Simulation summary

r2SCAN+rVV10 predicts that tetragonal Hf3Te2 (I4/mmm, tetragonal) (at T = 300 K) (remark: metallic, and in good metals electrons carry most of the heat; the lattice part leaves out scattering by electrons, so may be too high) has an electronic thermal conductivity at 300 K from the Wiedemann–Franz law (r2SCAN) of 12 W/(m K), a κL of 8.1 W/(m K), a κ_lat without phonon-isotope scattering of 8.3 W/(m K), a κph with boundary scattering for 100 nm grains of 5.0 W/(m K), a lattice heat diffusivity of 5.0 mm²/s, a ρc_v of 1.62 MJ/(m³ K) and an anharmonic linewidth/frequency (heat-capacity-weighted, %) of 0.62.
HSE06 with spin–orbit coupling gives holes in monoclinic HgGeSe (C2/m, monoclinic) a (S²σ/τ)_max at T = 300 K of 0.52 ×10¹⁰ W/(m K² s), a (S²σ/τ)_max at T = 600 K of 1.6 ×10¹⁰ W/(m K² s) and a (S²σ/τ)_max at T = 900 K of 3.2 ×10¹⁰ W/(m K² s).